Computed values

- YbPb3 in Pm-3m, (111) surface, 8.3 Å film: PBEsol work function φ 3.73 eV
- ZrHfAsP in P-3m1, (11-20)-oriented surface, film 9.2 angstroms in thickness: HSE06 work function φ 3.88 eV
- Ga<sub>2</sub>NiRhSr in I-4m2, (100)-oriented surface, film 8.2 angstroms in thickness: r2SCAN work function φ 3.82 eV
- GaAu<sub>2</sub>Y<sub>3</sub> in P4/mmm, (110)-oriented surface, film 5.0 angstroms in thickness: HISS work function φ 3.41 eV
- Al<sub>5</sub>Ti<sub>2</sub> in C2/m, (100)-oriented surface, film 17.0 angstroms in thickness: HSE06 work function φ 3.63 eV
- Ni<sub>5</sub>PdFe<sub>4</sub> in Pmmm, (110)-oriented surface, film 4.1 angstroms in thickness: PBEsol+SOC work function φ 4.98 eV
- monoclinic HfTaS2Se2 in P2/m, no. 10, 2D form, thickness 1 layer: LDA (remark: doubtful) work function φ 5.26 eV
- TaWVC<sub>3</sub> in P3m1, (11-20)-oriented surface, film 4.6 angstroms in thickness: rev-vdW-DF2 work function φ 4.78 eV
- Cu<sub>2</sub>Au<sub>8</sub>Mn in C2/m, (110)-oriented surface, film 7.7 angstroms in thickness: HSE06 work function φ 4.66 eV
- CoScC<sub>2</sub> in P4/nmm, (100)-oriented surface, film 11.6 angstroms in thickness: HSE06 work function φ 3.73 eV
- Bi<sub>3</sub>Au<sub>3</sub>Ba in P6<sub>3</sub>/m, (0001)-oriented surface, film 9.6 angstroms in thickness: WC work function φ 3.80 eV
- Al<sub>2</sub>InIr<sub>3</sub> in P4/mmm, (110)-oriented surface, film 8.4 angstroms in thickness: MS1 work function φ 4.99 eV
- Pt<sub>3</sub>IrSb<sub>8</sub> in R-3, (0001)-oriented surface, film 11.2 angstroms in thickness: r2SCAN work function φ 4.59 eV
- TaPt2 in I4/mmm, (110) surface, 11.9 Å film: HSE03+SOC work function φ 5.01 eV
- Al<sub>3</sub>Ag in Pmmn, (100)-oriented surface, film 7.3 angstroms in thickness: r2SCAN work function φ 4.09 eV
- RuMoNbC in P-6m2, (11-20)-oriented surface, film 6.0 angstroms in thickness: vdW-DF3-opt1 work function φ 4.33 eV
- Ni<sub>4</sub>Ir in I4/m, (101)-oriented surface, film 9.0 angstroms in thickness: PBEsol work function φ 4.92 eV
- Au<sub>6</sub>SrSi in R-3m, (10-10)-oriented surface, film 9.7 angstroms in thickness: BEEF-vdW work function φ 4.43 eV
- Zr<sub>2</sub>CS MAX phase, (11-20)-oriented surface, film 5.1 angstroms in thickness: r2SCAN work function φ 3.30 eV
- MoWSiGe<sub>3</sub> in Cm, (010)-oriented surface, film 6.5 angstroms in thickness: PBEsol work function φ 4.83 eV
- Cu<sub>4</sub>Y in I4/mmm, (001)-oriented surface, film 4.4 angstroms in thickness: PBEsol work function φ 3.38 eV
- AlRuMo in I4mm, (110)-oriented surface, film 4.2 angstroms in thickness: HSE12s (remark: doubtful) work function φ 4.76 eV
- Mo<sub>2</sub>La<sub>2</sub>C<sub>3</sub> in C2/m, (010)-oriented surface, film 8.6 angstroms in thickness: PBEsol work function φ 2.96 eV
- pilsenite (Bi<sub>4</sub>Te<sub>3</sub>), (11-20)-oriented surface, film 6.7 angstroms in thickness: r2SCAN work function φ 4.42 eV
- Pd<sub>6</sub>LaTe<sub>2</sub> in I4mm, (100)-oriented surface, film 4.1 angstroms in thickness: PBEsol work function φ 4.08 eV
- NiTa in P4/nmm, (001)-oriented surface, film 11.5 angstroms in thickness: TM work function φ 4.57 eV
- AlNi<sub>2</sub>Sc in Fm-3m, (110)-oriented surface, film 8.5 angstroms in thickness: r2SCAN+rVV10 work function φ 3.99 eV
- Al<sub>3</sub>PdMg<sub>3</sub>Ge<sub>2</sub> in P-62m, (10-10)-oriented surface, film 17.5 angstroms in thickness: HSE06 work function φ 3.94 eV
- HT-PtTiGe in Pnma, (010)-oriented surface, film 7.7 angstroms in thickness: HSE06 work function φ 4.62 eV
- RhSc<sub>3</sub> in Pnma, (010)-oriented surface, film 8.4 angstroms in thickness: r2SCAN work function φ 2.99 eV
- Ni4Al in I4/m, (001) surface, 3.5 Å film: r2SCAN+rVV10 work function φ 4.88 eV
- dhcp FeH in P63/mmc, (11-20) surface, 3.9 Å film: HISS (remark: doubtful: the cells may be in different spin or electronic states, so their differences needn't come from the stated change) work function φ 3.41 eV